First-principles data

[HSE06 hybrid DFT] O dangling bond (backed by one Si) with added CH3 near the interface of SiO2 on the polar faces of 4H-SiC, 3.3 Å into the amorphous SiO2 from interface 1, the Si face, (0001), of 4H-SiC against SiO2 (remark: one site in one model; a metastable level; a lower structure may be missing; the carrier is trapped on other atoms nearby; this method missed its lab check): thermodynamic charge-state transition energy (+2/+1) measured from the valence band top of 4H-SiC = 1.19 eV, thermodynamic charge-state transition energy (+1/0) measured from the valence band top of 4H-SiC = 0.18 eV